Crystal & Space group & System & Method & Remark & d(Pt–O) of the most stretched bond at shear strain γ = 17.5% [Å] & d(Pt–O) of the most stretched bond at shear strain γ = 21% [Å] & d(Pt–O) of the most stretched bond at shear strain γ = 24.5% [Å] & d(Pt–O) of the most stretched bond at shear strain γ = 28% [Å] & d(Pt–O) of the most stretched bond at shear strain γ = 31.5% [Å] & d(Pt–O) of the most stretched bond at shear strain γ = 35% [Å] \\
\hline
PtCoO$_{2}$ & #166 & delafossite structure, in shear on (0001) along [0-110], other stresses relaxed & r2SCAN & run without spin, though a magnetic state lies lower at the highest stress & 2.023 & 2.037 & 2.054 & 2.078 & 2.111 & 2.163 \\